DFT results

r2SCAN gives an H atom (neighbours Zn at 1.91 Å (which has 4 O), In at 1.93 Å (5 O), In at 2.08 Å (6 O); nearest O at 2.45 and 2.46 Å) at interstitial H (charge -1; as H on metal; nearest metals Zn at 1.9 Å, In at 1.9 Å, In at 2.1 Å, In at 3.2 Å and In at 3.3 Å) in amorphous In-Ga-Zn oxide (In:Ga:Zn = 2:2:1) (remark: such values missed their lab check, which had only other elements; a learned potential made the glass; usually not the lowest form at this charge) a nuclear quadrupole coupling constant C_Q of ²H of -0.033 MHz and an asymmetry parameter of the nuclear quadrupole interaction of 0.84. r²SCAN-D4//ωB97X-D3(BJ) gives gaseous Se(OEt) (name: ethoxoselenium) (remark: not checked against measurements) a vertical IP of 8.63 eV, an adiabatic IE of 8.44 eV, a VEA of 1.49 eV, an adiabatic electron affinity of 1.76 eV and an E(neutral) − E(anion) at the anion's equilibrium geometry of 1.86 eV.